Calculated properties

With r2SCAN, we obtain for Ba2NiSbO6 (R-3m) a gain of a non-collinear order over the lowest collinear one of 2.0 meV per magnetic atom, a gain of a non-collinear order with the crystal held of 1.9 meV per magnetic atom, a gain of a non-coplanar order over the lowest flat or collinear one of 0.0 meV per magnetic atom, a gain of the lowest order found, collinear or not, over the try's own of 2.0 meV per magnetic atom, an angle between the nearest spins that lie on no one line of 120 ° and a net moment per magnetic atom with spins free to turn of 0.00 μB.
With r2SCAN+U, we obtain for Cu2Zn2MnSnO6 (Pm) a volume of 12.6 Å³/atom.
Calculations on rhombohedral BiInTe2 (R-3m, no. 166) (start: HSE06) with G₀W₀@HSE06 with spin-orbit coupling yield a margin of the class by G0W0 of 0.57 eV, an inversion energy by G0W0 (negative if inverted) of 0.57 eV and a lasting inversion energy by G0W0 of 0.57 eV.
Calculations on trigonal Re4OsC (P-3m1, no. 164) with r2SCAN yield a shear modulus of 246 GPa and a Young's modulus of 614 GPa.
Calculations on trigonal CuScO (P-3, no. 147) with r2SCAN yield a net magnetic moment of 0.00 μB/atom.
With r2SCAN, we obtain for tetragonal Ca3RuCu2 (I41/amd, no. 141) a formation energy of -0.04 eV/atom.
Calculations on the (10-11) surface of Ag2GaIO6 (R-3) with r2SCAN+rVV10 yield a surface energy of 0.90 J/m2.
Calculations on monoclinic Ga2TiO2 (P2/m, no. 10) with r2SCAN (remark: the magnetic order is undecided) yield a net magnetic moment of 0.01 μB/atom.
Calculations on Mn2B5 (P63/mmc) with PBEsol yield a bulk modulus of 298 GPa.
Calculations on orthorhombic Cs3Ag3Bi2 (Cmce, no. 64) with r2SCAN yield a formation energy of -0.31 eV/atom.
With r2SCAN, we obtain for the (110) surface plane of tetragonal Ta4Mn5CoAl2 (P-4m2, no. 115) a surface energy of 2.36 J/m2.
With r2SCAN, we obtain for triclinic Al2WO5 (P-1, no. 2) a net magnetic moment of 0.00 μB/atom.
With r2SCAN+rVV10, we obtain for Sn2GeAs4 (P-421m) a net magnetic moment of 0.00 μB/atom.
With r2SCAN, we obtain for MnHfN2 (Pna21) a shear modulus of 43 GPa and a Young's modulus of 117 GPa.
Calculations on trigonal Sm2NiGeRu2O12 (P312, no. 149) with r2SCAN+rVV10 yield a shear modulus of 70 GPa and a Young's modulus of 185 GPa.
Calculations on monoclinic ScAlSe3 (C2/m, no. 12) with r2SCAN+rVV10 yield a density of 4.09 g/cm³ and a cohesive energy of 4.67 eV/atom.